Simulation summary

r2SCAN + spin-orbit coupling gives NaYCl$_{4}$ (No. 13) a valence spin splitting of 0.00 meV, a valence spin splitting coefficient α of 0.00 eV Å, a conduction spin splitting of 0.00 meV and a conduction spin splitting coefficient α of 0.00 eV Å.
r2SCAN + spin-orbit coupling predicts that Pb$_{3}$Zr$_{2}$TiO$_{9}$ (No. 156) has a valence spin splitting of 17 meV, a valence spin splitting coefficient α of 0.36 eV Å, a conduction spin splitting of 10 meV and a conduction spin splitting coefficient α of 0.30 eV Å.
r2SCAN + spin-orbit coupling gives Rb$_{4}$InI$_{5}$ (No. 79) a valence spin splitting of 0.00 meV and a conduction spin splitting of 2 meV.
r2SCAN + spin-orbit coupling predicts that Ba$_{2}$Sr$_{4}$N$_{3}$I$_{3}$ (No. 164) has a valence spin splitting of 0.00 meV, a valence spin splitting coefficient α of 0.00 eV Å, a conduction spin splitting of 0.00 meV and a conduction spin splitting coefficient α of 0.00 eV Å.
r2SCAN + spin-orbit coupling gives Ag$_{2}$Zn$_{2}$Mo$_{3}$O$_{12}$ (No. 1) a valence spin splitting of 0.00 meV and a conduction spin splitting of 0.00 meV.
r2SCAN + spin-orbit coupling predicts that t-HfO$_{2}$ has a valence spin splitting of 0.00 meV, a valence spin splitting coefficient α of 0.00 eV Å, a conduction spin splitting of 0.00 meV and a conduction spin splitting coefficient α of 0.00 eV Å.
r2SCAN + spin-orbit coupling predicts that C$_{19}$H$_{16}$O (No. 9) has a valence spin splitting of 0.00 meV and a conduction spin splitting of 0.00 meV.
r2SCAN + spin-orbit coupling gives C$_{26}$H$_{30}$N$_{8}$NiS$_{4}$ (No. 2) a valence spin splitting of 0.00 meV, a valence spin splitting coefficient α of 0.00 eV Å, a conduction spin splitting of 0.00 meV and a conduction spin splitting coefficient α of 0.00 eV Å.
r2SCAN + spin-orbit coupling predicts that Na3LiBr4 (Cmmm) has a valence spin splitting of 0.00 meV, a valence spin splitting coefficient α of 0.00 eV Å, a conduction spin splitting of 0.00 meV and a conduction spin splitting coefficient α of 0.00 eV Å.
r2SCAN + spin-orbit coupling gives RbLuGeS$_{3}$ (No. 11) a valence spin splitting of 0.00 meV, a valence spin splitting coefficient α of 0.00 eV Å, a conduction spin splitting of 0.00 meV and a conduction spin splitting coefficient α of 0.00 eV Å.
r2SCAN + spin-orbit coupling gives C7H14N4O5S (P1) a valence spin splitting of 0.00 meV and a conduction spin splitting of 0.00 meV.
r2SCAN + spin-orbit coupling predicts that Bi2TeS2 (R-3m) has a valence spin splitting of 0.00 meV, a valence spin splitting coefficient α of 0.00 eV Å, a conduction spin splitting of 0.00 meV and a conduction spin splitting coefficient α of 0.00 eV Å.